First-principles data

Within r2SCAN meta-GGA, the Co_i defect in Ta (tantalum) (space group Im-3m, cubic) (remark: not checked against measurements) is found to have a dissolution energy of Co, referenced to bulk Co of 2.56 eV.
One N2 molecule in amorphous sp²-bonded BN (at one cell's lowest site, centred 2.74 Å from the nearest atom of the undisturbed glass, closest contact N to B 2.82 Å) was studied in r2SCAN on r2SCAN+rVV10 geometries (remark: not checked against measurements; the glass is a bond-switching model; for the intact gas, which may also react with the glass), where its insertion energy (from the gas phase, negative when bound) equals 0.37 eV.
S trapped at a vacancy of Al in IrAl (space group Pm-3m) (S next to 6 Ir and 2 Al, including the vacancy's formation, S taken from S2 gas, removed Al referred to the pure element) was studied in r2SCAN+rVV10 on rescaled r2SCAN geometries (remark: not checked against measurements; the real crystal is probably full of vacancies, unlike this ideal one), where its dissolution energy neglecting zero-point vibrations equals 4.23 eV and its solution energy including r2SCAN zero-point energy equals 4.26 eV.
Within RPBE on r2SCAN geometries, amorphous Ta50C25N25 with one added Cu atom (relaxation started from the biggest holes in the network, averaged over sites) (remark: not checked against measurements; a learned potential made the glass) is found to have an E_sol (ref. bulk Cu) of 0.75 eV.
Within r2SCAN meta-GGA, amorphous Si3N4 with one added Rh atom (q = -1 e, Fermi level in mid-gap, arithmetic mean over the global-minimum sites of the cells) (remark: not checked against measurements; a learned potential made the glass; the guest binds to a flaw of the glass in some cells) is found to have an E_sol (ref. bulk Rh) of 1.38 eV and a solution energy referenced to the isolated Rh atom of -4.03 eV.
H trapped at a vacancy of Mo in MoN (space group Pnma) (H next to 1 N, including the vacancy's formation, H taken from H2 gas, removed Mo referred to the pure element) was studied in r2SCAN+rVV10 on rescaled r2SCAN geometries (remark: not checked against measurements; the defect's cell may have distorted, which slightly raises its energy), where its dissolution energy neglecting zero-point vibrations equals 1.46 eV and its solution energy including r2SCAN zero-point energy equals 1.63 eV.
One He atom in amorphous SiOCN (hydrogen content 11 at.%, cell composition Si40O40N18C10H14) (lowest-energy interstitial site of one cell, centre 2.69 Å from the nearest pristine host atom, shortest contact with the host He···H 2.69 Å) was studied in r2SCAN on r2SCAN+rVV10 geometries (remark: not checked against measurements; the glass is a bond-switching model), where its insertion energy (from the gas phase, negative when bound) equals 0.00 eV.
One He atom in organosilicate glass (SiCOH) with CH3/Si = 2/3 (Si27C18O45H54 model) (lowest-energy interstitial site of one cell, centre 2.96 Å from the nearest pristine host atom, shortest contact with the host He···O 2.98 Å) was studied in r2SCAN+rVV10 (remark: not checked against measurements; the glass is a bond-switching model), where its insertion energy (from the gas phase, negative when bound) equals -0.04 eV and its change in zero-point energy on dissolution equals 0.02 eV.
one excess Mo atom in amorphous Si-rich silicon nitride (SiN) hydrogenated to 13 at.% H (q = +2 e, Fermi level in mid-gap, arithmetic mean over the global-minimum sites of the cells) was studied in DD-PBE0 on r2SCAN geometries (remark: not checked against measurements; the glass is a bond-switching model), where its solution energy referenced to the isolated Mo atom equals -1.80 eV.
The In_Si defect in TiSi2 (titanium disilicide) (space group Fddd, orthorhombic) was studied in PBEsol on r2SCAN geometries (remark: not checked against measurements), where its heat of solution of indium (references: bulk In and bulk Si) equals 1.96 eV.
Within RPBE on rescaled r2SCAN geometries, the V_Al–O complex in TiAl3 (titanium trialuminide) (space group I4/mmm, tetragonal) (lowest in energy of the symmetry-distinct Al sites, O coordination: 2 Al + 2 Ti, incl. vacancy formation, reference states: gaseous O2 for O, pure element for the removed Al) (remark: not checked against measurements) is found to have a dissolution energy neglecting zero-point vibrations of -0.72 eV and a solution energy including r2SCAN zero-point energy of -0.70 eV.
The W_Si defect in CoSi2 (cobalt disilicide) (space group Fm-3m, cubic) (chemical potentials bounded by the elemental phases or spontaneous vacancy formation, competing compounds not considered) was studied in r2SCAN meta-GGA (remark: not checked against measurements), where its heat of solution of bulk tungsten at the Co-rich limit equals 0.36 eV and its heat of solution of bulk tungsten at the Si-rich limit equals 0.97 eV.
Within RPBE on rescaled r2SCAN geometries, vacancy-trapped carbon in Pd (palladium) (space group Fm-3m, cubic) (carbon uptake from CH4 with H2 evolution, at a site bordered by 5 Pd, counting the cost of creating the vacancy) (remark: not checked against measurements; run without spin, though r2SCAN would give the crystal moments; a site further from the vacancy may bind it more) is found to have a dissolution energy neglecting zero-point vibrations of 2.83 eV and a solution energy including r2SCAN zero-point energy of 2.28 eV.
One Ar atom in hydrogenated amorphous silicon carbide (SiC:H) with 42% H (modelled as Si40C44H60) (at one cell's lowest site, centred 2.26 Å from the nearest atom of the undisturbed glass, closest contact Ar to H 2.44 Å) was studied in PBE0-D3(BJ) on r2SCAN+rVV10 geometries (remark: not checked against measurements; the glass is a bond-switching model), where its insertion energy (from the gas phase, negative when bound) equals 0.05 eV.
amorphous Al2O3 with one added Ni atom (q = -1 e, Fermi level in mid-gap, arithmetic mean over the global-minimum sites of the cells) was studied in r2SCAN meta-GGA (remark: not checked against measurements; a learned potential made the glass), where its E_sol (ref. bulk Ni) equals 4.25 eV and its solution energy referenced to the isolated Ni atom equals -0.34 eV.
Interstitial Mo in WSi2 (space group I4/mmm) was studied in PBEsol on r2SCAN geometries (remark: not checked against measurements; may not be converged with the cell's size), where its dissolution energy of Mo, referenced to bulk Mo equals 8.11 eV.
Within PBEsol on rescaled r2SCAN geometries, the V_C–H complex in ZrC (zirconium carbide) (space group Fm-3m, cubic) (C vacancy creation plus H insertion beside 6 Zr, chemical potentials set by H2 gas and pure carbon) (remark: not checked against measurements) is found to have a dissolution energy neglecting zero-point vibrations of -0.16 eV and a solution energy including r2SCAN zero-point energy of -0.15 eV.
an extra Ru atom in amorphous SiBCN with 8% H (charge +4, Fermi level at mid-gap, mean over cells' lowest sites) was studied in HSE06 on r2SCAN geometries (remark: not checked against measurements; the glass is a bond-switching model; the guest binds to a flaw of the glass in some cells; the glass settled further in some cells; charge or spin leaves the guest in some cells; this method may prefer other sites), where its solution energy referenced to the isolated Ru atom equals 0.01 eV.
Within PBEsol on rescaled RPBE geometries, the C_i defect in Fe (iron) (space group Im-3m, cubic) (FM, ground-state site, C–Fe CN = 6, μ_C from CH4 less the released H2) (remark: the same calculation in RPBE missed its lab check on heats of solution) is found to have a dissolution energy neglecting zero-point vibrations of 2.11 eV and a ZPE-corrected solution energy (ZPE from RPBE) of 1.57 eV.
Within RPBE on rescaled r2SCAN geometries, the V_Ta–C complex in TaN (tantalum nitride) (space group P-6m2, hexagonal) (C-N coordination number 1, off-lattice host N, incl. vacancy formation, μ_C from diamond, μ_Ta from the pure element) (remark: not checked against measurements) is found to have a dissolution energy neglecting zero-point vibrations of 5.83 eV.
O trapped at a vacancy of C in WC (space group P-6m2) (O next to 6 W and 8 C, including the vacancy's formation, O taken from O2 gas, removed C referred to the pure element) was studied in r2SCAN+rVV10 on rescaled r2SCAN geometries (remark: not checked against measurements), where its dissolution energy neglecting zero-point vibrations equals -2.23 eV and its solution energy including r2SCAN zero-point energy equals -2.20 eV.
an extra K atom in amorphous SiOCN with 11% H (charge +1, Fermi level at mid-gap, mean over cells' lowest sites) was studied in HSE06 on r2SCAN geometries (remark: not checked against measurements; the glass is a bond-switching model), where its solution energy referenced to the isolated K atom equals -2.55 eV.
Within PBE0-D3(BJ) on r2SCAN+rVV10 geometries, one Ar atom in glassy SiO_x at x = 1.75 (Si40O70 structural model) (lowest-energy interstitial site of one cell, centre 3.25 Å from the nearest pristine host atom, shortest contact with the host Ar···O 3.28 Å) (remark: not checked against measurements; the glass is a bond-switching model) is found to have an insertion energy (from the gas phase, negative when bound) of -0.23 eV.
an extra Ca atom in amorphous SiO2 (charge +2, Fermi level at mid-gap, mean over cells' lowest sites) was studied in DD-PBE0 on r2SCAN geometries (remark: not checked against measurements; a learned potential made the glass), where its solution energy referenced to the isolated Ca atom equals -4.86 eV.